Ga3AlAs4 [P3m1], (11-20) surface, 6.0 Å film / PBE0@PBE / VBM depth below vacuum: 6.13 eV
orthorhombic Ta2Si [No. 62], neutral Si_Ta (9-fold site), 24-atom cell / OFR2 / near-Fermi-level density of states (DOS, window half-width ≈ 0.4 eV): 0.370 states/eV per atom